DFT results

the RPA on two polymorphs predicts that MgSiO3 (Pbcn) has a change in the energy above the starting phase on going from DFT to RPA of 0.0 meV per atom, a ΔE_RPA relative to the initial structure of 0.0 meV per atom and a decrease in energy relative to the starting polymorph on applying the RPA of 0.0 meV per atom.
the RPA on two polymorphs predicts that Li2O (Fm-3m) has a change in the energy above the starting phase on going from DFT to RPA of 0.0 meV per atom and a ΔE_RPA relative to the initial structure of 0.0 meV per atom.
the RPA on two polymorphs gives YPO4 (P21/c) a change in the energy above the starting phase on going from DFT to RPA of 0.0 meV per atom and a ΔE_RPA relative to the initial structure of 0.0 meV per atom.
the RPA on two polymorphs predicts that SrZrO3 (Pnma) has a change in the energy above the starting phase on going from DFT to RPA of 0.0 meV per atom and a ΔE_RPA relative to the initial structure of 0.0 meV per atom.